Simulation summary

When Zr8V (I4/mmm, No. 139) (-3% biaxial strain in the (001) plane) is calculated with PBEsol+DMFT, the largest local d moment surviving at long times in the paramagnet is 1.646 μB, the largest instantaneous d-electron local moment is 2.420 μB and the QP mass enhancement is 1.442.
We ran HSE06 on HfZr2Pt4Ge4 (Immm, No. 71) (at 8 GPa) (remark: doubtful: the average over energy may be far from the value at the Fermi level itself, and can even change the other way) and found that its N(E) within ~0.4 eV of E_F is 0.209 states/eV per atom.
We ran rVV10 on C14H8S2 (P21/c) and found that its hole effective mass (harmonic mean over directions) is 2.479 m_0, its G_H is 5.31 GPa, its Young's modulus (Voigt–Reuss–Hill average) is 14.13 GPa and its ν_H is 0.330.
We ran PBEsol on RhPdAs (P4/nmm, No. 129) (+1.6% uniaxial strain along [100], other dimensions held) and found that its N(E) within ~0.2 eV of E_F is 0.150 states/eV per atom, its strain energy is 2.702 meV atom⁻¹ and its stress along the uniaxial loading direction (positive for tension) is 3.643 GPa.
We ran MS1 on C12H8N2Te4 (P-1, No. 2) and found that its N(E) within ~0.4 eV of E_F is 0.082 states/eV per atom.
We ran r2SCAN on CaC2-III (remark: doubtful: it includes the strain energy of another functional's geometry) and found that its total energy with respect to the I4/mmm structure is -3.50 meV atom⁻¹.
We ran r2SCAN on HfTi2B4 (Immm) and found that its volume is 10.3 Å³ per atom.
When BaSiSb2O8 (C2/m, No. 12) (on the lattice of BaSiP2O8) is calculated with HSE06, the calculated E_g (direct) is 3.230 eV.
We ran EAM (force field) on Ni3CuAl6 (P3m1, No. 156) and found that its elastic stiffness c44 is 18.83 GPa, its ν_H is 0.432, its longitudinal wave speed c_L in a polycrystal is 4.929 km/s, its shear sound speed (polycrystalline) is 1.702 km/s and its θ_D from the mean sound velocity is 229.6 K.
When Ca2PdIrIn (Pnma) is calculated with BEEF-vdW, the N(E) within ~0.4 eV of E_F is 0.458 states/eV per atom.
When MoO3 (Cmcm) (-1.6% biaxial strain in the (100) plane) is calculated with r²SCAN+rVV10, the lattice parameter a is 3.759 Å, the length of lattice vector b is 13.74 Å, the lattice parameter c is 3.673 Å, the mass density is 5.041 g/cm3, the mean nearest-neighbour distance is 1.789 Å and the min. O–1NN distance is 1.669 Å. Measurements on unstrained MoO3 (orthorhombic, Pnma) find a density of 4.69 g/cm³.
When Y3Cu3AlIn2 (Ama2, No. 40) is calculated with BEEF-vdW, the N(E) within ~0.4 eV of E_F is 0.555 states/eV per atom.
We ran MACE-MPA-0 (machine-learned potential) on Ti3Ge (Pm-3n) and found that its volume is 15.5 Å³ per atom.
We ran r2SCAN on NaVBr6 (F-43m) and found that its formation energy is -1.06 eV atom⁻¹.
We ran r2SCAN on FePdP (P4/nmm) (remark: doubtful: two programs disagree under PBEsol) and found that its 589 nm refractive index is 3.256 and its extinction coefficient k at 589 nm is 2.365.
We ran HSE06+D3(BJ) on C6H13ClN2 (Cmc21, No. 36) (remark: doubtful) and found that its hole effective mass (harmonic mean over directions) is 6.901 m_0.